First-principles data

| formula | space group | theory | result |
|---|---|---|---|
| Ag3 As1 Ca3 P2 | P-62m | r2SCAN meta-GGA | electric field gradient V$_{zz}$ at Ca 1.04 ×10²¹ V/m²; η of the EFG at Ca 0.35; Ca quadrupolar coupling magnitude 1.02 MHz; highest NQR transition frequency for Ca 0.216 MHz; electric field gradient V$_{zz}$ at Ag 3.83 ×10²¹ V/m²; η of the EFG at Ag 0.23 |
| Br6 Si1 Y4 | Pbam | r²SCAN+rVV10 | electric field gradient V$_{zz}$ at Si -0.54 ×10²¹ V/m²; η of the EFG at Si 0.10 |